DFT results

## SiGe (P2$_{1}$, no. 4)
rSCAN results
calculated largest E$_{g}$ near the Fermi energy: 0.670 eV
calculated energy of the lowest unoccupied state relative to the highest occupied state: 0.670 eV
experiment: Si0.5Ge0.5 (alloy, amorphous): optical gap = 1.45 eV (film, hydrogenated a-Si,Ge:H, about 50 at.% Ge, glow discharge, Tauc plot)

## GaInP$_{2}$ (Pm, no. 6)
PBEsol results
calculated energy gap: 0.8 eV
experiment: Ga0.5In0.5P (alloy, F-43m): band gap = 1.85 eV (direct)

## GeSi2N4 (Pm), neutral Ge vacancy (site 2 of 2), 28-atom cell, from the pure elements
RPBE results
remark: doubtful: it includes the strain energy of another functional's geometry
formation enthalpy: 7.2 eV

## TiO$_{2}$ (Pnma, no. 62)
PBE results
calculated largest E$_{g}$ near the Fermi energy: 2.966 eV
calculated energy of the lowest unoccupied state relative to the highest occupied state: 2.966 eV
experiment: TiO2 (phase not stated): band gap = 3.0 eV (bulk)

## Si$_{5}$C$_{7}$ (Cm, no. 8)
PET-MAD-S 1.6 (machine-learned potential) results
average volume per atom: 11 Å^3/atom

## Co (Fm-3m), (111) surface, 8.0 Å film
PW91 results
net magnetic moment μ: 1.6 μB/atom

## Al$_{2}$TaNbO$_{8}$ (Pnc2, no. 30), neutral Ta vacancy, 48-atom simulation cell
r2SCAN results
total spin moment m$_{s}$ of the cell: 5 μ_B
max. atomic spin moment m$_{s}$: 1.078 μ_B

## sillimanite (Al$_{2}$SiO$_{5}$) (Pnma, no. 62), N substitutional on O (next to 1 Si), 1-in-20 replacement
PBEsol results
total spin moment m$_{s}$ of the cell: 1 μ_B
max. atomic spin moment m$_{s}$: 0.516 μ_B

## AlBN$_{2}$ (Cm, no. 8), (010)-oriented surface, thickness t = 5.3 Å
PBE results
nearest-neighbor distance averaged over all atoms: 1.533 angstrom
slab thickness d between the centres of the outermost atoms: 5.744 angstrom
minimum atomic pair distance r$_{min}$: 1.343 angstrom

## altaite (PbTe), (001)-oriented surface, thickness t = 6.4 Å
PBEsol results
VBM depth below vacuum: 4.5 eV
experiment: PbTe (Fm-3m): ionisation energy = 5 eV (photoemission threshold)

## SnGeSb$_{4}$Te$_{8}$ (C2/m, no. 12), ultrathin sheet, 1 ML
HSE06@PBE results
calculated energy gap: 0.9 eV

## alpha-quartz SiO2 (P3221), (0001) surface, 5.5 Å film
WC results
electron affinity χ: 4.2 eV
experiment: SiO2 (amorphous): electron affinity = 0.9 eV (298 K)

## fluorite EuF$_{2}$
PBEsol results
net magnetic moment μ: 2.3 μB/atom

## TiVGeSi$_{3}$ (C222, no. 21)
PET-OMat-S (machine-learned potential) results
bulk modulus: 150 GPa

## Hg$_{5}$Se$_{2}$Te$_{3}$ (Imm2, no. 44)
PBE results
remark: without LO-TO splitting
maximum zone-center phonon frequency (no LO-TO splitting): 156 cm^-1

## Fe$_{2}$CoNi$_{5}$ (Pmmm, no. 47), Cr substitutional on Fe, 1-in-8 replacement
PBEsol results
a-axis lattice constant: 3.469 angstrom
lattice constant b: 3.528 angstrom
lattice parameter c: 6.931 angstrom
⟨d⟩ from the doped site to its 12 NNs: 2.466 angstrom
ΔV$_{atom}$/V$_{atom}$: 0.034 %